{"compound": "tetragonal ordered Hg0.6Zn0.4Te", "space_group": "No. 119", "method": "Stillinger-Weber (force field)", "volume [Å³/atom]": 31.5}
{"compound": "tetragonal Sc2In3", "space_group": "No. 83", "system": "(100) surface, thickness t = 10.6 Å", "method": "HISS", "remark": "doubtful: it includes the strain energy of another functional's geometry", "surface energy [J/m2]": 1.09}
{"compound": "rhombohedral Ta2W2O11", "space_group": "No. 166", "system": "sheet, 1-layer", "method": "rVV10", "cleavage energy [J/m2]": 0.57}
{"compound": "Mo2Mn3Co", "space_group": "R-3m", "method": "PET-OMat-S (machine-learned potential)", "volume [Å³/atom]": 12.2}
{"compound": "monoclinic Pb4Cd3S5Te2", "space_group": "No. 8", "method": "DFT-PBEsol", "formation energy [eV/atom]": -0.46}
{"compound": "tetragonal NbRu3", "space_group": "No. 139", "system": "(100) surface, thickness t = 7.7 Å", "method": "HSE03", "work function [eV]": 4.32}
{"compound": "rhombohedral ScRh4Ga3", "space_group": "No. 166", "method": "HSEsol", "theoretical band gap [eV]": 0.00}
{"compound": "orthorhombic CsNa2P", "space_group": "No. 59", "system": "neutral missing P atom, supercell size: 32 atoms, reference: pure elements", "method": "DFT-r2SCAN", "formation energy [eV]": 3.03}
{"compound": "Rb2LaOsO6", "space_group": "Fm-3m", "system": "Zr substituting for La, 1 in 4", "method": "SevenNet-l3i5 (machine-learned potential)", "substitution energy [eV]": 0.40}
{"compound": "monoclinic NaAlPO4F", "space_group": "No. 15", "system": "neutral missing F atom, supercell size: 48 atoms, reference: pure elements", "method": "r²SCAN+rVV10", "formation energy [eV]": 7.13}
{"compound": "monoclinic YScTl2Te4", "space_group": "No. 10", "system": "neutral Tl-on-Y antisite defect, calculated in a cell of 32 atoms", "method": "DFT-HSE06", "theoretical widest gap near the Fermi level [eV]": 0.819, "theoretical gap between filled and empty levels [eV]": 0.000}
{"compound": "monoclinic ordered Cd0.25Hg0.25Zn0.5Se0.125S0.875", "space_group": "No. 6", "method": "DFT-PBEsol", "hole mass (harmonic mean over directions) [m_e]": 0.250, "energy of mixing from CdHgZn2S4 and CdHgZn2Se4 in the R3m structure [meV/atom]": 0.131}
{"compound": "CuAlTe2", "space_group": "I-42d", "system": "Hf substituting for Al, 25% Hf", "method": "DFT-r2SCAN", "net spin moment of the cell [μB]": 1, "largest spin moment on one atom [μB]": 0.546}
{"compound": "trigonal Ba6NiCu", "space_group": "No. 163", "system": "(10-10) surface, thickness t = 13.2 Å", "method": "DFT-PBEsol", "work function [eV]": 2.45}
{"compound": "Cd8SeTe7", "space_group": "Pmm2", "method": "DFT-r2SCAN", "formation energy [eV/atom]": -0.58}
{"compound": "tetragonal Hf5MnRh4", "space_group": "No. 123", "system": "(110) surface, thickness t = 6.8 Å", "method": "MACE-MPA-0 (machine-learned potential)", "surface energy [J/m2]": 1.57}
{"compound": "MnO2", "system": "(001) film, thickness ~10 Å, S replacing the outermost O atoms", "method": "DFT-HSE06", "remark": "doubtful", "electron affinity [eV]": 5.53}
{"compound": "CaF2", "space_group": "Fm-3m", "system": "(311) surface, 6.5 Å film", "method": "HSEsol", "theoretical smallest direct gap [eV]": 8.194, "expt.": "bulk CaF2 (fluorite, Fm-3m): smallest direct gap = 11.7 eV (single crystal, Γ15-Γ1 interband transition, above exciton peak, reflection spectra)"}
{"compound": "Mg2HgZn3Te6", "space_group": "P3m1", "system": "Cl substituting for Te (site 1 of 6), 1 in 18", "method": "DFT-PBEsol", "lattice constant a [Å]": 4.470, "lattice constant c [Å]": 21.54, "mean distance from the doped site to its 4 nearest neighbours [Å]": 2.922, "change in volume per atom [%]": 1.007}
{"compound": "A15 Cr3Rh", "system": "Be-on-Cr substitution, substitution level 1/24", "method": "DFT-r2SCAN", "remark": "doubtful", "lattice constant a [Å]": 4.745, "mean distance from the doped site to its 14 nearest neighbours [Å]": 2.741, "change in volume per atom [%]": 10.18}
{"compound": "hexagonal MnS2", "space_group": "No. 186", "system": "sheet, 4 ML", "method": "MS1", "largest spin moment on one atom [μB]": 2.913}
{"compound": "orthorhombic Co2NiAgAl4", "space_group": "No. 65", "system": "neutral Ag-on-Al antisite defect, supercell size: 32 atoms, reference: pure elements", "method": "TM", "remark": "doubtful: it includes the strain energy of another functional's geometry", "formation energy [eV]": 1.40}
{"compound": "trigonal CoAl", "space_group": "No. 156", "system": "(11-20) surface, thickness t = 5.3 Å", "method": "HSE03", "largest spin moment on one atom [μB]": 2.029}
{"compound": "MgCd2STe2", "space_group": "Cm", "system": "Sb substituting for Te (next to 2 Cd and 2 Mg), 1 in 12", "method": "DFT-HSE06", "theoretical widest gap near the Fermi level [eV]": 1.372, "theoretical gap between filled and empty levels [eV]": 0.000}